| compound | space group | case | experiment | theory | remark | result |
|---|---|---|---|---|---|---|
| a free-standing (011) film of 4 cation layers cut from polar orthorhombic (Pca21) Hf0.5Zr0.5O2 | - | polar axis c, Hf and Zr in alternate planes, with 1 × (F⁻ added on the positive face and O replaced by F on the negative face) per 37 Å² cell | - | HSE06 on r2SCAN+rVV10 geometries | this method missed its lab check; the k-mesh can miss a band edge | bulk-referenced IP on the positive side of the polarization 9.37 eV; E_vac − E_VBM(bulk) at the negative polar surface 7.38 eV |
| tetragonal P42/nmc phase of Hf₀.₂₅Zr₀.₇₅O₂ with 4.69% of the O sublattice left vacant without charge compensation | - | no applied stress, one SQS realization with cell contents Zr₂₄Hf₈O₆₁ | - | DFT-PBEsol | not checked against measurements | shortest cell edge in the pseudocubic setting 5.053 Å; pseudocubic lattice parameter bpc, with apc ≤ bpc ≤ cpc 5.061 Å; max(apc, bpc, cpc) 5.157 Å |
| the asymmetric 35.4° grain boundary (1 -4 1)/(-11 -4 5) (Σ27) in fcc Rh | - | - | - | DFT (r2SCAN) | - | site-to-nucleus distance of the largest interstitial site 2.11 Å |
| polar Pca2₁ HfO₂ with cation-site fractions of 3.12% Si and 3.12% Sn | - | σ = 0, Hf₃₀SiSnO₆₄ SQS (one configuration), monodomain, direction 1 = longest axis, direction 3 = +P defined from the fluorite structure | - | DFT (r2SCAN) | not checked against measurements | elastic tensor component C44 87 GPa; elastic tensor component C55 66 GPa; elastic tensor component C66 112 GPa |
| amorphous Ga-Zn oxide (Ga:Zn = 1:1) | - | Zn atom (neighbours O at 1.91, 1.92, 2.01 and 2.02 Å; nearest metal Ga at 2.94 Å; 3.72 Å from the defect) at an O vacancy holding one H (charge 0; as H on metal; the missing O was bonded to 2 Ga and 2 Zn; nearest metals Ga at 1.8 Å, Ga at 1.8 Å, Zn at 2.3 Å, Zn at 2.3 Å and Zn at 3.5 Å) | - | DFT (r2SCAN) | a learned potential made the glass; this form is never the stable one in HSE06 | s-orbital spin population in the atom's PAW sphere 0.004 electrons; p-orbital spin population in the atom's PAW sphere 0.003 electrons; d component of the site-projected spin magnetisation (PAW sphere) 0.002 electrons |
| diamond cubic Si | Fd-3m | Cu on Si's site, net spin 1 μB at charge 0 and 0 μB at charge -1 | Si (Fd-3m): defect level above the valence band 0.24 eV (for Cu, acceptor), defect level above the valence band 0.49 eV (for Cu, deep acceptor) | DD-r2SCAN | the spin is unsure | acceptor level (0/-1) above Ev 0.45 eV; acceptor level (0/-1) below Ec 0.70 eV |
| alpha-Al₂O₃ | R-3c | point defect B_{O} | - | G₀W₀@r2SCAN + r2SCAN relaxation energies | a charge may not be stable; the host's gap may be too narrow; not converged with the cell's size; not checked against measurements | double donor level (+2/+1) above Ev 4.97 eV; donor level (+1/0) above Ev 5.53 eV |
| 4-atom tungsten nucleus on the clean monoclinic HfO₂(-111) surface | - | most stable structure located, not reacted with the substrate | - | HSE06+D3(BJ)//r2SCAN+rVV10 | the same calculation in r2SCAN+rVV10 missed its lab check; rests on an intact structure that is metastable against reacting with the surface | energy gain per atom on clustering of isolated adatoms (positive if clustering is favorable) 2.79 eV; reaction energy for dissociation into adsorbed fragments of 2 and 2 atoms 4.99 eV |
| Ir(111)-(2×2) with 0.25 ML of O in fcc sites | - | surface Ir atom (bonded to 9 Ir, and to C of the adsorbate; 1.0 Å below the adsorbate-free surface's top heavy atom) beside intact adsorbed dicobalt hexacarbonyl tert-butylacetylene, θ = 0.98 nm⁻² | - | RPBE ΔSCF on r2SCAN+rVV10 geometries | its lab check passed, but had no case like this; at best metastable, as a reacted form is lower | Ir 4f7/2 BE (vs. EF, one-point calibration to experiment) 60.48 eV; Ir 4f7/2 binding energy shift relative to the substrate peak -0.33 eV |
| InGaZnO₄ in a low-density amorphous state at 5.53 g/cm³ | - | O atom (bonded to 1 In, 1 Ga and 2 Zn; 2.71 Å from the defect) at an O vacancy holding one H (charge +1; as H on metal; the missing O was bonded to 1 In and 2 Ga; nearest metals Ga at 1.7 Å, In at 2.2 Å, Ga at 2.5 Å, Zn at 3.0 Å and Ga at 3.5 Å) | - | LAK on r2SCAN geometries | such values missed their lab check; a learned potential made the glass | oxygen-17 quadrupolar coupling C_Q 1.24 MHz |
| substitutional N on the Ti site 1.0 Å below the Si-terminated C49-TiSi₂(021) surface | - | axes a < c < b, N relaxes off the site | - | rev-vdW-DF2 | the real surface would probably be partly covered by its own adatoms; metastable, as a structure with a displaced host atom lies lower | signed vertical distance of N above the clean slab's top atoms 0.26 Å; N displacement from the ideal lattice site 2.26 Å; N–Si nearest-neighbour distance 1.73 Å; N–Ti nearest-neighbour distance 2.04 Å; Bader charge on N -1.98 e; maximum displacement of the host atoms 0.40 Å |
| first transition state in the aqueous cleavage of the Ga-O bond of Ga(OH)2(H2O)-OGa(OH)2(H2O) (a cluster model of Ga2O3) by HO2⁻ (keeping its O-O bond) | - | 3 further explicit waters, etchant at 1 mol/L, a path on which the metal first binds the new group; at this point: Ga-O forms | - | B3LYP-D4/C-PCM | - | distance between the central Ga and the leaving O 1.821 Å; imag. freq. (abs. value) 31 cm-1; incipient Ga–O bond length 3.179 Å; entering group–reaction centre–leaving group angle 90 deg |
| hydroxylated α-cristobalite SiO₂(101) (4.9 OH/nm², single silanols) | - | etch step (*O)Si(OH)3 + H3PO4(g) → *OH + Si(OH)3(OPO(OH)2)(g) (H3PO4 breaking the last Si-O back bond; once the site has reacted with 2 H2O), cell area 1.63 nm² | - | transition-state theory on HSE06-D3(BJ)//r2SCAN+rVV10 with a ωB97M-V cluster correction | r2SCAN+rVV10 missed its lab check on barriers | log10 of the reaction rate per free site in s⁻¹ from the gas phase at 1 Torr and 250 °C -6.9; log10 of the reaction rate per free site in s⁻¹ from the gas phase at 1 Torr and 600 °C -4.5; log₁₀ of the surface reaction rate constant k (s⁻¹) from the adsorbed state at 25 °C -20.2; log₁₀ of the surface reaction rate constant k (s⁻¹) from the adsorbed state at 250 °C -6.3; log₁₀ of the surface reaction rate constant k (s⁻¹) from the adsorbed state at 600 °C 1.0 |
| the sixth intermediate in the aqueous cleavage of the Si-N bond of Si(OSiH3)(NH2)2-NHSiH3 (a cluster model of silicon oxynitride) by water (helped by H3PO4) | - | 3 further explicit waters, etchant at 1 mol/L, associative path; at this point: adduct | - | ωB97M-V/SMD//B3LYP-D4 | - | WBI(Si–N_leaving) 0.56; IAO charge on the central Si atom 1.81 e; IAO charge on the leaving N -0.98 e |
| wurtzite-structure AlN with 25% of its cation sites occupied by Sc | - | (0001) thin film under 0% biaxial strain, one quasirandom Al₃₆Sc₁₂N₄₈ supercell | - | DFT (r2SCAN) | not checked against measurements | unit-cell parameter a 3.223 Å; c-axis lattice constant 5.010 Å |
| LaF₃ (0001) | - | reaction La(Me2amd)2* + F* + H(Me2amd)(g) → La(Me2amd)3* + HF(g) (Me2amd = N,N'-dimethylacetamidinate) at a top La atom (originally bonded to 9 F), 1.33 nm² supercell | - | rev-vdW-DF2//r2SCAN+rVV10 | not checked against measurements; a state may be metastable; crowded by its periodic images | reaction energy for uptake of the ligand 2.06 eV |
| free pair of neutral gallium and hafnium atoms | - | lowest state found, classical two-body scattering using the repulsive portion of V(R), COM collision energy | - | scalar-relativistic r2SCAN | not checked against measurements | momentum-transfer cross section at 100 eV 4.46 Å²; momentum-transfer cross section at 300 eV 2.84 Å²; momentum-transfer cross section at 1000 eV 1.62 Å²; momentum-transfer cross section at 3000 eV 0.912 Å² |
| sixfold-coordinated site on GaF₃(01-12) | - | reaction GaCl* + F* + SiCl4(g) → GaCl2* + SiFCl3(g) at a top Ga atom (originally bonded to 6 F), 2.01 nm² supercell | - | HSE06-D3(BJ)//r2SCAN+rVV10 | not checked against measurements; a state may be metastable | reaction energy for uptake of the ligand -0.30 eV |
| near-interfacial oxygen vacancy in the SiO₂/Si(111) system | - | a-SiO₂, 5.6 Å from interface 2, 2-Si-bonded site, EF at Si VBM, chemical potential from the O₂ molecule | - | hybrid DFT (HSE06) | one site in one model; not checked against measurements | E^f (q = +2) 7.74 eV; E^f (q = +1) 7.60 eV; E^f (q = 0) 5.24 eV |
| Al₃Ti film grown by thermal ALD from successive TiBr₄, Al(CH₃)₃ and H₂ exposures, in that order, on Al-terminated Al₃Ti(110) | - | doses: 10 Pa for 2 s then 100 Pa for 10 s then 100 Pa for 10 s, with 5 s purges | - | a mean-field microkinetic model on r2SCAN+rVV10//rev-vdW-DF2 (worse than guessing on published processes) | this model missed its lab check; saturation is unsure, as dense layers rebuild the surface; the cycles deposit an excess of the co-reactant's metal, with solid C favoured; the amount may depend on the film's assumed reach; the co-reactant alone keeps depositing its own metal | net growth per cycle (GPC) of Al at 400 °C 27 atoms/nm²; net growth per cycle (GPC) of Ti at 400 °C 0.00 atoms/nm² |
| splitting of chemisorbed CH₃NCH₂ into adsorbed CH₃NCH and a hydrogen adatom on Si-terminated TaSi₂(10-12) | - | - | - | rev-vdW-DF2 | - | d(C–H) at the transition state for the bond being cleaved 1.52 Å; ν_imag of the transition state (magnitude, slab frozen) 870 cm-1; net adsorbate charge at the transition state from Bader analysis -1.53 e; ΔZPE‡ (forward) -0.15 eV |
| β-Ga2O3 | C2/m | N on O's site, on the O site with 3 Ga neighbours at a mean 1.87 Å, net spin 1 μB at charge +2 and 0 μB at charge +1, in a metastable form at charge +2 | - | DD-r2SCAN | - | generalized coordinate change ΔQ, charge states +2/+1 2.96 amu^½ Å; largest atomic displacement between the +2 and +1 charge states 0.22 Å |
| gaseous PH2(CF3) | - | name: (trifluoromethyl)phosphine | - | B2GP-PLYP-D3(BJ)//ωB97X-D3(BJ) | not checked against measurements; the ion is at best metastable | adiabatic electron affinity Eea -0.64 eV; anion vertical electron detachment energy (VEDE) 1.20 eV |
| bulk InF3 | R-3c | etch reaction InF3(s) + HCOOH(g) → InF2(HCOO)(g) + HF(g) | - | rev-vdW-DF2//r2SCAN+rVV10 | only r2SCAN+rVV10 has a lab check's verdict | overall reaction energy, normalized per atom removed 2.38 eV |
| CaCu5 | P6/mmm | - | - | LAK | not checked against measurements | Sharvin conductance per unit area through the (0001) plane 0.921 ×10¹⁵ S/m²; Sharvin conductance per unit area through the (10-10) plane 0.653 ×10¹⁵ S/m²; Sharvin conductance per unit area through the (11-20) plane 0.675 ×10¹⁵ S/m²; Sharvin conductance per unit area through the (10-11) plane 0.874 ×10¹⁵ S/m²; orientation-averaged ballistic conductance per unit area 0.783 ×10¹⁵ S/m² |
| monoclinic (P21/c) HfO2 with La on 12.5% of the cation sites and compensating vacancies on 3.12% of the O sites | - | clamped to the polar phase's (111) plane at +2% biaxial strain, in its own lowest orientation, one quasi-random Hf28La4O62 cell | - | r2SCAN+rVV10 | - | average Born effective charge of La 4.29 e; average Born effective charge of Hf 5.10 e; average Born effective charge of O -2.58 e |
| an isolated pair of neutral Na and Cs atoms | - | lowest electronic state found, relative to the separate atoms | - | scalar-relativistic Hartree-Fock | not checked against measurements | two-body interaction energy at 0.2 Å separation 10585.7 eV; two-body interaction energy at 0.25 Å separation 6534.3 eV; two-body interaction energy at 0.3 Å separation 4354.0 eV; two-body interaction energy at 0.4 Å separation 2152.7 eV; two-body interaction energy at 0.45 Å separation 1559.9 eV; two-body interaction energy at 0.5 Å separation 1161.6 eV |
| the gas-phase dissociation ZnMe(OiPr)⁺ → Zn(OiPr)⁺ + CH3 | - | - | - | ωB97M-V//ωB97X-D3(BJ) | not checked against measurements | dissociation energy at 0 K 2.51 eV |
| amorphous Ga-Zn oxide (Ga:Zn = 5:1) | - | Ga atom (with a share of the trapped electrons; neighbours O at 1.86, 1.88 and 1.98 Å; nearest metal Ga at 2.38 Å; 1.7 Å from the defect) at an O vacancy holding one H (charge -1; as H on metal; the missing O was bonded to 2 Ga and 2 Zn; nearest metals Ga at 1.4 Å, Ga at 1.7 Å, Ga at 2.1 Å, Ga at 3.0 Å and Ga at 3.6 Å) | - | HSE06 ΔSCF on r2SCAN geometries | not checked against measurements; a learned potential made the glass; metals trap two of the electrons, and in HSE06 such forms are almost never as stable as charge +1; without the cell's charged background, about 0.2 eV higher per unit of positive charge | XPS chemical shift ΔEb of the Ga 2p level relative to its mean in the defect-free film -0.54 eV |
| gas-phase dissociative ionization e⁻ + RhCp(CO) → Rh(CO)⁺ + Cp + 2 e⁻ | - | - | - | PBE0-D3(BJ)//ωB97X-D3(BJ) | not checked against measurements; a ground state's spin is unsure | reaction threshold energy from thermochemistry at 0 K 10.70 eV |
| Hf₀.₅Zr₀.₅O₂ (polar orthorhombic, Pca2_1) co-doped with Al on 12.5% and Ge on 6.25% of cation sites, with charge-compensating vacancies on 3.12% of the O sublattice | - | no applied stress, one SQS realization with cell contents Hf₁₃Zr₁₃Al₄Ge₂O₆₂ | - | DFT-PBEsol | not checked against measurements; the polar phase is strongly distorted | unit-cell parameter a 5.264 Å; cell parameter b 4.965 Å; c-axis lattice constant 5.050 Å |
| loss of H⁻ from Si₂H₅ on gas-phase electron attachment to leave neutral SiH₃SiH | - | - | - | B2GP-PLYP-D3(BJ)//ωB97X-D3(BJ) | not checked against measurements | reaction threshold energy from thermochemistry at 0 K 2.53 eV |